First-principles data

## monoclinic NbTiSi₄ in C2/m, No. 12, +1.5% (001) biaxial strain, out-of-plane dimension fixed
DFT (PBE) results
electronic density of states near the Fermi level (within about 0.4 eV): 0.426 states/eV per atom